Calculated properties

1. Ta6Cr2MoCo3 intermetallic (Immm, #71): PBEsol polycrystalline longitudinal sound velocity 5.082 km/s, transverse sound velocity vt of the polycrystalline aggregate 2.581 km/s, ΘD (elastic) 353.4 K
2. lithium yttrium palladium silicide (LiYPdSi) (F-43m, #216): SevenNet-0 (machine-learned potential) polycrystalline longitudinal sound velocity 4.271 km/s, transverse sound velocity vt of the polycrystalline aggregate 1.341 km/s, ΘD (elastic) 176.9 K
3. Ga6SbAs5 (Cm, #8): PET-OMAD-S (machine-learned potential) polycrystalline longitudinal sound velocity 4.264 km/s, transverse sound velocity vt of the polycrystalline aggregate 2.378 km/s, ΘD (elastic) 273.5 K
4. La2Zn2Al4SiGe (Amm2): PBEsol polycrystalline longitudinal sound velocity 5.118 km/s, transverse sound velocity vt of the polycrystalline aggregate 2.784 km/s, ΘD (elastic) 345.3 K
5. MgZnCd5Te7 (Cm): r2SCAN polycrystalline longitudinal sound velocity 3.364 km/s, transverse sound velocity vt of the polycrystalline aggregate 1.674 km/s, ΘD (elastic) 172.6 K
6. MgHg2BeZn2S6 (Cm, #8): PBEsol polycrystalline longitudinal sound velocity 4.497 km/s, transverse sound velocity vt of the polycrystalline aggregate 2.243 km/s, ΘD (elastic) 273.4 K
7. IrSiGe (Pmn21): PBEsol polycrystalline longitudinal sound velocity 5.168 km/s, transverse sound velocity vt of the polycrystalline aggregate 2.763 km/s, ΘD (elastic) 363.5 K
8. InGa3P2Sb2 (C2, #5): PBEsol polycrystalline longitudinal sound velocity 4.616 km/s, transverse sound velocity vt of the polycrystalline aggregate 2.633 km/s, ΘD (elastic) 297.1 K
9. AuGaSn (F-43m): SevenNet-l3i5 (machine-learned potential) polycrystalline longitudinal sound velocity 2.797 km/s, transverse sound velocity vt of the polycrystalline aggregate 0.783 km/s, ΘD (elastic) 93.30 K
10. RuIr7 intermetallic (Fm-3m, #225): PET-OMAD-S (machine-learned potential) polycrystalline longitudinal sound velocity 5.836 km/s, transverse sound velocity vt of the polycrystalline aggregate 3.494 km/s, ΘD (elastic) 478.2 K
11. HfMnPt2 (I4/mmm): PBEsol polycrystalline longitudinal sound velocity 4.380 km/s, transverse sound velocity vt of the polycrystalline aggregate 2.307 km/s, ΘD (elastic) 307.6 K
12. MgCd2Ti3Ru3Ir3 (Imm2): PBEsol polycrystalline longitudinal sound velocity 5.155 km/s, transverse sound velocity vt of the polycrystalline aggregate 2.560 km/s, ΘD (elastic) 348.0 K
13. calcium silicide (CaSi2) (P4332, #212): r2SCAN polycrystalline longitudinal sound velocity 6.474 km/s, transverse sound velocity vt of the polycrystalline aggregate 3.241 km/s, ΘD (elastic) 389.8 K
14. Ti2MoAu intermetallic (Fm-3m, #225): MACE-MPA-0 (machine-learned potential) polycrystalline longitudinal sound velocity 5.114 km/s, transverse sound velocity vt of the polycrystalline aggregate 2.290 km/s, ΘD (elastic) 304.2 K
15. Y3AlC (Pm-3m): PET-OMAD-S (machine-learned potential) polycrystalline longitudinal sound velocity 6.138 km/s, transverse sound velocity vt of the polycrystalline aggregate 3.871 km/s, ΘD (elastic) 448.4 K
16. cobalt aluminum antimonide (CoAlSb) (F-43m, #216): SevenNet-l3i5 (machine-learned potential) polycrystalline longitudinal sound velocity 4.977 km/s, transverse sound velocity vt of the polycrystalline aggregate 2.284 km/s, ΘD (elastic) 297.4 K
17. magnesium gallium nitride (Mg6Ga2N) (Fm-3m, #225): PET-OMat-S (machine-learned potential) polycrystalline longitudinal sound velocity 5.504 km/s, transverse sound velocity vt of the polycrystalline aggregate 3.180 km/s, ΘD (elastic) 400.9 K
18. MoPdNi4 intermetallic (F-43m, #216): PET-OMat-S (machine-learned potential) polycrystalline longitudinal sound velocity 5.966 km/s, transverse sound velocity vt of the polycrystalline aggregate 3.239 km/s, ΘD (elastic) 468.7 K
19. AlGaS3 (Cc): PBEsol polycrystalline longitudinal sound velocity 4.714 km/s, transverse sound velocity vt of the polycrystalline aggregate 2.854 km/s, ΘD (elastic) 338.7 K
20. GaAl2BAs4 (Amm2, #38): PBEsol polycrystalline longitudinal sound velocity 5.719 km/s, transverse sound velocity vt of the polycrystalline aggregate 3.311 km/s, ΘD (elastic) 400.3 K
21. LiGaSeS (I212121, #24): HISS+SOC polycrystalline longitudinal sound velocity 4.616 km/s, transverse sound velocity vt of the polycrystalline aggregate 2.541 km/s, ΘD (elastic) 304.2 K
22. W2VMo3Cr2 intermetallic (I4mm, #107): HSE06 polycrystalline longitudinal sound velocity 6.279 km/s, transverse sound velocity vt of the polycrystalline aggregate 3.369 km/s, ΘD (elastic) 462.6 K
23. Ta8Zr3Nb intermetallic (C2/m, #12): PBEsol polycrystalline longitudinal sound velocity 4.095 km/s, transverse sound velocity vt of the polycrystalline aggregate 1.926 km/s, ΘD (elastic) 243.2 K
24. cesium gold oxide (Cs3AuO) (Pm-3m, #221): LDA polycrystalline longitudinal sound velocity 2.216 km/s, transverse sound velocity vt of the polycrystalline aggregate 1.042 km/s, ΘD (elastic) 106.9 K